First-principles data

compound	symmetry	case	functional	remark	result
Be2SSe	I-42d	at 15 GPa	r2SCAN meta-GGA	-	lattice constant a 4.802 Å; lattice constant c 9.599 Å; density 3.873 g/cm³; mean distance to the nearest neighbour 2.054 Å; shortest distance from Se to its first shell of neighbours 2.132 Å; longest distance from Se to its first shell of neighbours 2.132 Å
Be3CdS4	R3m, No. 160	at p = 0.5 GPa	SevenNet-0 (machine-learned potential)	without LO-TO splitting	highest zone-center phonon frequency 639 cm-1
CdCs2Cl2Br2	I4/mmm, No. 139	-	r2SCAN meta-GGA	-	formation energy -1.87 eV/atom
ZnCuPt2	P4/mmm, No. 123	-	DFT (PBEsol)	-	elastic constant C13 192.5 GPa; elastic constant C33 230.7 GPa; elastic constant C44 98.56 GPa; Drude plasma energy (mean over directions) 6.468 eV; Drude plasma energy (in the basal plane) 6.244 eV; Drude plasma energy (along c) 6.895 eV